| Formula | System | Theory | Remark | Net s spin on the atom (in its PAW sphere) [electrons] |
|---|---|---|---|---|
| amorphous InGaZnO₄ (a-InGaZnO₄) | H atom (neighbours Zn at 1.98 Å (which has 4 O); nearest O at 2.37 and 2.39 Å) with the most spin in its sphere at interstitial H (charge 0; as H on metal; nearest metals Zn at 2.0 Å, Ga at 2.3 Å, Ga at 2.5 Å, Zn at 2.6 Å and Zn at 2.7 Å) | LAK on r2SCAN geometries | a learned potential made the glass; the structure isn't a minimum in HSE06; this form is never the stable one in HSE06 | 0.296 |